We ran HSE06 hybrid DFT on InHg2CsCl4 (space group P1) and found that its calculated band gap is 2.81 eV.

We ran r2SCAN meta-GGA on MgRuZn4 (space group Immm) and found that its nearest neighbours (Zn–Zn) is 2.45 Å and its nearest neighbours (Mg–Ru) is 2.71 Å.

When AgCe3GeS7 (space group P63) is calculated with r2SCAN meta-GGA, the calculated band gap is 0.86 eV.

We ran r2SCAN+rVV10 on RuLa4Te3 (space group P2/c) and found that its states at Fermi level with spin-orbit coupling is 0.27 per eV per atom.